Calculated properties

gaseous ZrClI⁺, doublet, cation of: chloroiodozirconium by ωB97X-D3(BJ) → Zr-Cl distance 2.250 Å, Zr-I distance 2.569 Å, Cl-Zr-I angle 111 degrees